DFT results

ScMn2Al3 in Pmmm; r2SCAN meta-GGA; formation energy: -0.34 eV per atom